## amorphous HfO2 on monolayer WS2, W atom (bonded to 5 S at 2.37 to 2.42 Å; 2.4 Å from the defect's centre; 3.0 Å into the monolayer WS2 from the other interface) at an S vacancy (charge -1; spin moment 1 μB; 1.5 Å into the monolayer WS2 from the interface) in a stack
PBEsol ΔSCF on HSE06+D3(BJ) geometries results
remark: atoms' shifts narrowly missed their lab check; one small model of the interface; the mean of any spin-split line
W 4f core-level shift vs. the average line in pristine monolayer WS₂: -0.79 eV

## orthorhombic Hf0.5Zr0.5O2 between W(001) electrodes with 6.0 more O per nm², W atom (bonded to 1 H at 1.86 Å and 10 W at 2.69 to 3.28 Å; bonded to the added H; 3.1 Å into the electrode from the electrode's outer plane that the polarization points towards) at interstitial H (3.1 Å into the electrode from the electrode's outer plane that the polarization points away from) in a stack
LAK ΔSCF on r²SCAN geometries results
remark: atoms' shifts narrowly missed their lab check; one small model of the interface; the stack has a lower, rebuilt form
W 4f core-level shift relative to the same atom in the defect-free structure: 0.13 eV

## ordered Hf₀.₅Zr₀.₅O₂ (Pc, #7), Y_Hf-W_Hf complex, polar orthorhombic phase, Hf and Zr in alternate (001) planes, charge +1, atom: W with 7 O at 1.82 to 2.20 Å, part of the defect
HSE06 ΔSCF on r²SCAN geometries results
remark: such values missed their lab check, which had only other elements
W 4f XPS chemical shift vs. W on the Hf site (q = +2): -0.16 eV